Calculated properties

B3LYP-D4/C-PCM run on fifth intermediate in the aqueous cleavage of the Si-N bond of Si(NH2)3-N(SiH3)2 (a cluster model of silicon nitride) by HF with HCl, 3 further explicit waters, etchant at 1 mol/L, its parts already together, associative path; at this point: adduct finished: internuclear distance of the scissile Si–N bond to the leaving group = 2.040 Å
B3LYP-D4/C-PCM run on the second intermediate in the aqueous cleavage of the Si-N bond of Si(OSiH3)2(NH2)-NHSiH3 (a cluster model of silicon oxynitride) by F⁻, 3 further explicit waters, etchant at 1 mol/L, associative path; at this point: adduct finished: internuclear distance of the scissile Si–N bond to the leaving group = 1.719 Å, Si-F bond length (entering group) = 1.749 Å, bond angle between the newly attached and departing groups = 90 deg